[MACE-MPA-0 (machine-learned potential)] cubic HfN (Fm-3m, No. 225), tin replacing hafnium (Sn(Hf)), 1/16 substitution: energy of substitution = 6.36 eV
[PBEsol] Be3ZnO3Se (Pm), Cu substituting for Zn, 1 in 4: energy of substitution = 0.66 eV
[PBEsol] orthorhombic HfZr3O8 (Amm2, No. 38), titanium replacing zirconium (Ti(Zr)) (site 2 of 2), 1/6 substitution: energy of substitution = 1.32 eV
[PET-OMat-S (machine-learned potential)] orthorhombic Ta3B4 (Immm, No. 71), titanium replacing tantalum (Ti(Ta)) (12-fold site), 1/15 substitution: energy of substitution = -1.04 eV
[PBE+D4] tetragonal Ga2SbP (P-4m2, No. 115), arsenic replacing phosphorus (As(P)), 1/8 substitution (remark: doubtful: it includes the strain energy of another functional's geometry): energy of substitution = 0.10 eV
[MACE-MPA-0 (machine-learned potential)] trigonal MgZnO2 (P3m1, No. 156), gallium replacing zinc (Ga(Zn)) (site 1 of 2), 1/8 substitution: energy of substitution = -0.15 eV
[PBEsol] hexagonal TiWCS (P-6m2, No. 187), oxygen replacing sulfur (O(S)) (next to 6 W), 1/8 substitution: energy of substitution = -0.78 eV
[rev-vdW-DF2] trigonal Pb2CdS2Se (P3m1, No. 156), bismuth replacing cadmium (Bi(Cd)), 1/4 substitution (remark: doubtful: it includes the strain energy of another functional's geometry): energy of substitution = 0.77 eV
[r2SCAN+D4] Cs5RbCl6 (P-3m1), O substituting for Cl (site 3 of 3), 1 in 18 (remark: doubtful: it includes the strain energy of another functional's geometry): energy of substitution = 3.07 eV
[r2SCAN] trigonal Y3Sc2InN6 (P3m1, No. 156), strontium replacing yttrium (Sr(Y)) (site 3 of 3), 1/9 substitution: energy of substitution = 3.74 eV
[rev-vdW-DF2] Hf2ZrTaSe8 (P2/m), La substituting for Hf (site 2 of 2), 1 in 4 (remark: doubtful: it includes the strain energy of another functional's geometry): energy of substitution = 0.99 eV
[revTPSS] RuB2 (Pmmn), Au substituting for Ru, 1 in 8 (remark: doubtful: it includes the strain energy of another functional's geometry): energy of substitution = 4.38 eV